Calculated properties

An S atom (bonded to 4 F, and to 2 Si of the surface) of intact adsorbed SF4 on bare Si(100), with buckled dimers (p(2×2)) (coverage 0.85 per nm²) was studied in r2SCAN ΔSCF on r2SCAN+rVV10 geometries (remark: not checked against measurements; at best metastable, as a reacted form is lower), where its S 2p3/2 XPS shift due to initial-state effects, relative to S with 4 bonded F neighbors in SF4 vapor equals -1.13 eV.